First-principles data

According to N12-SX, monoclinic Cu4Cd2SnSiS2Se6 (space group No. 8) (remark: doubtful: it includes the strain energy of another functional's geometry) has a ΔE_mix vs. Cm Cu2CdSnSSe3 and Cm Cu2CdSiSSe3 of 8.135 meV atom⁻¹.